First-principles data

PET-OMat-S+D3(BJ) (machine-learned potential) gives the point defect v<sub>S</sub><sup>0</sup> (next to 3 In and 1 Zn) in hexagonal zinc thioindate (P6<sub>3</sub>mc) (42-atom cell, from the pure elements) a ΔE<sub>f</sub> of 1.98 eV.